Computed values

* reaction Rh(EtCp)(cod)* → Rh(cyclo[C(CHCH3)CHCHCHCH])(cod)* + H* on Rh(111) precovered with 5.7 CO per nm², 1.57 nm² cell, cod: 1,5-cyclooctadiene: RPBE//rev-vdW-DF2 (remark: any barrier to entering the layer is left out) apparent activation energy relative to the gas-phase reactant 0.55 eV
* N2H4(ads) → 2 NH2(ads) on Mo(321) with 6.3 preadsorbed Br atoms per nm², 1.11 nm² cell: RPBE//rev-vdW-DF2 (remark: any barrier to entering the layer is left out) apparent activation energy relative to the gas-phase reactant 0.09 eV